Computed values

full-Heusler TiRu2Al, Mn-for-Ti substitution, 1 in 8 by vdW-DF-cx (remark: doubtful) → density of states within about 0.4 eV of the Fermi energy 0.685 states/eV per atom, electron spin polarization in an energy window around E_F 0.93 %